DFT results

Formula, Symmetry, System, Theory, Defect formation energy [eV]
Mg14InBi, P-6m2, "neutral He interstitial, 48-atom cell, from the pure elements", PET-MAD-S 1.6 (machine-learned potential), 1.9